TiFeNaS3 (space group P2_1/m, #11) was studied in DFT-r2SCAN, where its net magnetization equals 0.00 μB per atom.
MnZn3S4 (space group P3m1, #156) was studied in DFT-r2SCAN, where its net magnetization equals 0.00 μB per atom.
MnCr2S4 (manganese thiochromite) (space group C2/m, #12) was studied in DFT-r2SCAN, where its net magnetization equals 0.00 μB per atom. In experiments on MnCr2S4 (spinel, Fd-3m), the saturation moment per atom is 0.186 μB (low temperature, canted Mn sublattice).
Within DFT-r2SCAN, Pu3TlCs2O12 (space group C2/m, #12) is found to have a net magnetization of 0.28 μB per atom.
Within DFT-r2SCAN, MoPt6Zn (space group P4/mmm) is found to have a net magnetization of 0.00 μB per atom.
MoFr3Cl6 (space group P-31c, #163) was studied in r²SCAN+U+rVV10, where its net magnetization equals 0.30 μB per atom.
Within r²SCAN+U+rVV10, NiPdCl6 (space group P-31c) is found to have a net magnetization of 0.00 μB per atom.
Within DFT-r2SCAN, Ti2Co3Si2 (space group R3m) is found to have a net magnetization of 0.14 μB per atom.